Computed values

Formula	Symmetry	Case	Method	Result
CsInBr3	Imm2, orthorhombic	-4.5% biaxial strain in the (001) plane	SevenNet-0 (machine-learned potential)	total energy per atom referenced to zero strain 11.04 meV atom⁻¹; mean in-plane stress (negative in compression) -0.929 GPa
half-Heusler NbIrGe	F-43m	+3% uniaxial strain along [111], other dimensions held	PET-OMat-S (machine-learned potential)	total energy per atom referenced to zero strain 14.76 meV atom⁻¹; uniaxial stress (tension positive) 8.377 GPa